Computed values

C at the Σ3 symmetric tilt GB (coherent twin, plane (112), axis [11̄0]) in bcc W, interstitially segregated, 8.13 solute atoms per square nanometre; r2SCAN; closest C-W approach: 2.08 Å; carbon solute charge by Bader partitioning: -1.68 e; GB expansion along the plane normal, referenced to the clean GB: 0.36 Å
extra Ir atom in OSG (SiCOH) in which one quarter of the bridges are CH₂, lowest-energy site per supercell, averaged over supercells; r2SCAN (remark: not checked against measurements; the glass is a bond-switching model); E(0/1+) - E_VBM: 2.11 eV; E(1−/0) - E_VBM: 3.22 eV
Zn2SnO4 (P4122), Na on Zn's site, on the 4a site with 6 O neighbours at a mean 2.12 Å; DD-RSH-CAM (remark: a further charge may be stable; this method missed its lab check); lowest stable charge state q: -1 e
amorphous Ga-Zn oxide (Ga:Zn = 1:1), Zn atom (bonded to 4 O; 3.49 Å from the defect) at an O vacancy with one H 2.5 Å away (charge -1; as H on metal; the missing O was bonded to 1 Ga and 2 Zn; the metals nearest to the vacant site are Ga at 1.6 Å, Zn at 1.7 Å, Zn at 2.2 Å, Ga at 2.9 Å and Ga at 3.3 Å); r2SCAN (remark: such values missed their lab check; a learned potential made the glass; metals trap two of the electrons); ⁶⁷Zn C_Q: 23.5 MHz; EFG tensor asymmetry: 0.76
a Si dangling bond (backed by two Si and one Ge) near the interface of HfO2/SiO2 on Si0.75Ge0.25(001) strained to Si, 0.4 Å into the Si0.75Ge0.25 from interface 1, the upper (001) face of Si0.75Ge0.25 against SiO2, total charge 0, reaction: Si• + NH3 → Si-NH2 + H; LC-ωPBE (remark: one path at one site in one model; the bonds that change differ from those named; the released atom ends up bonded, not free; not checked against measurements); ΔEIS vs. DB⁰ + NH₃(g): -0.33 eV; saddle-point energy relative to the neutral dangling bond and NH₃ at infinite separation: 0.98 eV
HfZrO4 (Pc), Y on Zr's site next to interstitial H, net spin 1 μB at charge -1 and 0 μB at charge -2, in a metastable form at charge -2; HSE06 (remark: one charge is never the lowest (negative U); the host also self-traps holes; such energies were too low in their lab check); vertical PL energy, valence band hole captured by the defect at q = -2: 0.77 eV
non-crystalline In–Ga–Zn oxide with [In]:[Ga]:[Zn] = 1:1:2, O atom (neighbours Zn at 1.89 Å (which has 4 O), Ga at 1.92 Å (4 O), Ga at 1.95 Å (4 O), Zn at 2.09 Å (4 O)), quenched structure 6, no defects, broadening of 1 eV, energy axis shifted so the ZnO peak matches experiment; r2SCAN with half a core hole (remark: such values missed their lab check; a learned potential made the glass); leading-edge position of the O K-edge XAS at σ_abs = 0.25 Mb: 533.06 eV; O K-edge absorption centroid position in the 528–548 eV window: 539.19 eV; photon energy of the 1st of 2 absorption maxima at the oxygen K edge: 535.3 eV; hν at the 2nd of 2 O K-edge absorption maxima: 537.2 eV
TaP (tantalum phosphide) (No. 109), self-supporting film (orientation (001), thickness 0.57 nm), 4-atomic-layer slab, asymmetric termination, ordered Cl adsorption on the Ta-terminated top side at a coverage of 9 × 10¹⁴ atoms/cm²; r2SCAN; optimized spacing between layers 1 and 2, counted from the top surface: 0.970 Å; optimized spacing between layers 2 and 3, counted from the top surface: 1.890 Å; optimized spacing between layers 3 and 4, counted from the top surface: 0.984 Å